formula	system	method	remark	mean θ$_{tilt}$ (tail axis to surface normal) [degrees]
pristine NiAl(110)	ordered monolayer of the thiol C7H8S (R-SH → RS* + ½ H2, R = benzyl), 4.33 molecules per square nanometre, with 2 in the computational cell	rev-vdW-DF2	this kind of calculation missed its lab check; such tilts were far too large	30
pristine RuAl(110)	ordered monolayer of the thiol C18H38S (R-SH → RS* + ½ H2, R = octadecyl), 5.32 molecules per square nanometre, with 2 in the computational cell	rev-vdW-DF2	this kind of calculation missed its lab check; r2SCAN+rVV10's magnetism here may be an artefact; such tilts were far too large	26.5
clean Rh(111)	ordered monolayer of the carboxylic acid C7H6O2 (R-COOH → RCOO* + ½ H2, R = phenyl), 4.6 molecules per square nanometre, with 2 in the computational cell	rev-vdW-DF2	this kind of calculation missed its lab check; such tilts were far too large	1
uncovered (0001) surface of the hexagonal phase of La$_{2}$O$_{3}$	ordered monolayer of the carboxylic acid C7H6O2 (R-COOH → RCOO* + H*, R = phenyl, H* on a surface anion), 3.74 molecules per square nanometre, with 2 in the computational cell	rev-vdW-DF2	this kind of calculation missed its lab check; such tilts were far too large; includes a rearrangement of the surface	29
bare rutile SnO$_{2}$(110)	ordered monolayer of the sulfonic acid C12H26O3S (R-SO3H → RSO3* + H*, R = dodecyl, H* on a surface anion), 4.66 molecules per square nanometre, with 2 in the computational cell	rev-vdW-DF2	this kind of calculation missed its lab check; sensitive to the slab's thickness; such tilts were far too large; not every molecule is bonded to the surface	36
bare Au(111)	ordered monolayer of the thiol C11H24OS (R-SH → RS* + ½ H2, R = 11-hydroxyundecyl), 3.92 molecules per nm², 2 per cell	rev-vdW-DF2	this kind of calculation missed its lab check; without the metal adatoms that real thiolates bind; such tilts were far too large; without the herringbone reconstruction	48
clean (001) surface of monoclinic ZrO$_{2}$	ordered monolayer of the sulfonic acid C18H38O3S (R-SO3H → RSO3* + H*, R = octadecyl, H* on a surface anion), 2.48 molecules per square nanometre, with 2 in the computational cell	rev-vdW-DF2	this kind of calculation missed its lab check; such tilts were far too large; includes a rearrangement of the surface	62.5
adsorbate-free β-phase Ga$_{2}$O$_{3}$(010)	ordered monolayer of the sulfonic acid C12H26O3S (R-SO3H → RSO3* + H*, R = dodecyl, H* on a surface anion), 4.37 molecules per square nanometre, with 3 in the computational cell	rev-vdW-DF2	this kind of calculation missed its lab check; such tilts were far too large	36.3
α-Al$_{2}$O$_{3}$(1-102), hydroxylated with 4.1 singly coordinated (terminal) OH and 4.1 bridging OH per nm²	ordered monolayer of the silanetriol C10H7F17O3Si (O-H* + R-Si(OH)3 → O-Si(OH)2R* + H2O, R = 1H,1H,2H,2H-perfluorodecyl), 2.74 molecules per square nanometre, with 2 in the computational cell	rev-vdW-DF2	this kind of calculation missed its lab check; such tilts were far too large; the silanes aren't cross-linked	44
clean Ag(111)	ordered monolayer of the amine C8H19N (R-NH2 → RNH2*, R = octyl), 3.97 molecules per square nanometre, with 2 in the computational cell	rev-vdW-DF2	this kind of calculation missed its lab check; such tilts were far too large; not every molecule is bonded to the surface	44.5